Calculated properties

Q: What does HISS give for barium digermanide (BaGe2) (P-3m1)?
A: The calculated band gap is 0.00 eV.
When BaGe2 (orthorhombic, Pnma) is measured, the band gap is 1.0 eV.